First-principles data

[PET-MAD-S 1.6 (machine-learned potential)] Pb5S2Se2Te in Cm, neutral lithium interstitial, 30-atom cell, from the pure elements: formation energy = -0.7 eV